First-principles data

Task: estimate the LAK result for ZrCu₂P₂ (P-3m1, #164) (r2SCAN-optimized geometry).
Answer: mean Fermi velocity 6.26 ×10⁵ m/s

Q: What does r²SCAN+SOC give for Bi₂Ge₃Te₆ (R3m, #160) (r2SCAN-optimized geometry) (remark: without dispersion, so weakly bound layers or chains may lie too far apart; its Fermi surface is small, so slight doping could change this greatly; it has a gap, or nearly one, in some functional, so may be no metal)?
A: The mean Fermi velocity is 2.93 ×10⁵ m/s.

Task: estimate the PBEsol result for La₆Pd₁₃Zn₄ (Im-3m, #229) (r2SCAN-optimized geometry).
Answer: mean Fermi velocity 3.67 ×10⁵ m/s

Task: estimate the r²SCAN result for CaNi2Ge2 (I4/mmm) (r2SCAN structure).
Answer: mean Fermi velocity 5.70 ×10⁵ m/s

Task: estimate the r²SCAN+SOC result for Sr₅Sn₃ (I4/mcm, #140) (r2SCAN-optimized geometry) (remark: the structure isn't fully relaxed; its Fermi surface is small, so slight doping could change this greatly).
Answer: mean Fermi velocity 2.18 ×10⁵ m/s

Task: estimate the r²SCAN+SOC result for alpha′-Ag₃In (Pm-3m, #221) (r2SCAN-optimized geometry).
Answer: mean Fermi velocity 13.6 ×10⁵ m/s

Q: What does HSE06 give for SrZn5 (P6/mmm) (r2SCAN structure)?
A: The mean Fermi velocity is 10.1 ×10⁵ m/s.

Task: estimate the HSE06 result for α-RhBi₂ (r2SCAN-optimized geometry with lattice parameters b < a < c).
Answer: mean Fermi velocity 5.85 ×10⁵ m/s

Task: estimate the r²SCAN+SOC result for Li₂IrGa (F-43m, #216) (r2SCAN-optimized geometry).
Answer: mean Fermi velocity 8.51 ×10⁵ m/s

Q: What does r²SCAN+SOC give for CuBi (Pmma, #51) (r2SCAN-optimized geometry with lattice parameters b < a < c) (remark: without dispersion, so weakly bound layers or chains may lie too far apart)?
A: The mean Fermi velocity is 8.16 ×10⁵ m/s.

Task: estimate the r²SCAN+SOC result for Zr₅AgPb₃ (P6₃/mcm, #193) (r2SCAN-optimized geometry).
Answer: mean Fermi velocity 2.69 ×10⁵ m/s

Q: What does r²SCAN give for LaNi2Si2 (I4/mmm) (r2SCAN structure)?
A: The mean Fermi velocity is 5.05 ×10⁵ m/s.

Task: estimate the PBEsol result for TaMoN (P4/nmm) (r2SCAN structure) (remark: the lattice has imaginary phonons at 295 K in one or more functionals).
Answer: mean Fermi velocity 8.03 ×10⁵ m/s

Q: What does LAK give for IrIn3 (P42/mnm) (r2SCAN structure)?
A: The mean Fermi velocity is 4.69 ×10⁵ m/s.

Task: estimate the r²SCAN+SOC result for bct indium (r2SCAN-optimized geometry).
Answer: mean Fermi velocity 17.0 ×10⁵ m/s

Task: estimate the LAK result for Li2In (Cmcm) (r2SCAN structure, axes c < a < b).
Answer: mean Fermi velocity 9.77 ×10⁵ m/s

Task: estimate the LAK result for Td-NbIrTe4 (Pmn21) (r2SCAN structure, axes a < b < c) (remark: without dispersion, so weakly bound layers or chains may lie too far apart; its Fermi surface is small, so slight doping could change this greatly).
Answer: mean Fermi velocity 2.26 ×10⁵ m/s

Task: estimate the LAK result for YNb₆Sn₆ (P6/mmm, #191) (r2SCAN-optimized geometry).
Answer: mean Fermi velocity 5.15 ×10⁵ m/s

Task: estimate the PBEsol result for Cs₂AgAuCl₆ (Fm-3m, #225) (r2SCAN-optimized geometry) (remark: without dispersion, so weakly bound layers or chains may lie too far apart).
Answer: mean Fermi velocity 6.13 ×10⁵ m/s

Q: What does HSE06 give for YPdGe (Imm2) (r2SCAN structure, axes a < c < b)?
A: The mean Fermi velocity is 5.67 ×10⁵ m/s.

Q: What does r²SCAN+SOC give for LiAuSn (P63/mmc) (r2SCAN structure)?
A: The mean Fermi velocity is 10.7 ×10⁵ m/s.

Q: What does PBEsol give for HfCoP (Pnma, #62) (r2SCAN-optimized geometry with lattice parameters b < a < c)?
A: The mean Fermi velocity is 2.56 ×10⁵ m/s.

Q: What does HSE06 give for LaPdCd2 (Cmcm) (r2SCAN structure, axes a < c < b)?
A: The mean Fermi velocity is 6.19 ×10⁵ m/s.

Q: What does r²SCAN give for Sr₂Pd₂Al (Fdd2, #43) (r2SCAN cell and atomic positions, with b > a > c)?
A: The mean Fermi velocity is 3.70 ×10⁵ m/s.

Task: estimate the PBEsol result for AgMo₆Te₆ (C2/m, #12) (r2SCAN-relaxed structure, b < c < a) (remark: without dispersion, so weakly bound layers or chains may lie too far apart).
Answer: mean Fermi velocity 2.32 ×10⁵ m/s

Task: estimate the r²SCAN result for NbRhSi (Pnma) (r2SCAN structure, axes b < a < c).
Answer: mean Fermi velocity 3.17 ×10⁵ m/s

Task: estimate the PBEsol result for LuPd₂Si (Pnma, #62) (r²SCAN geometry, cell setting with c < b < a).
Answer: mean Fermi velocity 3.86 ×10⁵ m/s

Task: estimate the HSE06 result for Rb₂Au₃Tl (Pmma, #51) (r2SCAN-optimized geometry with lattice parameters a < b < c).
Answer: mean Fermi velocity 7.43 ×10⁵ m/s

Task: estimate the PBEsol result for B2 ScIr (Pm-3m, #221) (r2SCAN-optimized geometry).
Answer: mean Fermi velocity 7.11 ×10⁵ m/s

Q: What does PBEsol give for ZrGeSb (P4/nmm, #129) (r2SCAN-optimized geometry)?
A: The mean Fermi velocity is 7.02 ×10⁵ m/s.

Task: estimate the PBEsol result for LaAl₂Ge₂ (P-3m1, #164) (r2SCAN-optimized geometry).
Answer: mean Fermi velocity 6.86 ×10⁵ m/s

Task: estimate the LAK result for Li₂RhAl (F-43m, #216) (r2SCAN-optimized geometry).
Answer: mean Fermi velocity 8.89 ×10⁵ m/s